Computed values

orthorhombic CrVO4 (space group Cmcm, No. 63), element: Cr by harmonic phonons (r2SCAN, with PBEsol+U's Born charges) -> r2SCAN rms vibrational amplitude of Cr per Cartesian direction at 0 K 0.0372 Å, r2SCAN rms vibrational amplitude of Cr per Cartesian direction at 298 K 0.062 Å
Ca4LaTe5 (space group I4/m, No. 87) by r²SCAN -> shear modulus of elasticity 26 GPa, Young's modulus E 66 GPa
Tl5Cd2Te5 (space group C2/m, No. 12), start: PBEsol by G0W0 from PBEsol -> Z(E_F) from PBEsol-based G0W0 0.693, Fermi-level band narrowing in one-shot GW starting from PBEsol -9 %, G0W0 occupied bandwidth (PBEsol starting point) 6.65 eV
Cd2Sn2As3P (space group C2) by HSE06 -> computed smallest direct band-gap energy E_g,dir 0.51 eV